At the DFT (r2SCAN) level, PdNiLaCa in Amm2 shows a plasma frequency of 3.79 eV, a rms Fermi velocity of 4.79 ×10⁵ m/s, a resistivity times mean free path of 17.2 ×10⁻¹⁶ Ω m², a lowest plasma frequency of 3.40 eV, a highest plasma frequency of 4.09 eV and a resistivity times mean free path along best axis of 15.5 ×10⁻¹⁶ Ω m².
According to DFT (r2SCAN), GaPt$_{8}$Si$_{2}$ in C2/m has a field gradient Vzz (Ga) of 0.91 ×10²¹ V/m², a field gradient's asymmetry (Ga) of 0.91, a quadrupole coupling size (Ga) of 3.78 MHz, a highest NQR line (Ga) of 2.14 MHz, a field gradient Vzz (Si) of -0.64 ×10²¹ V/m² and a field gradient's asymmetry (Si) of 0.32.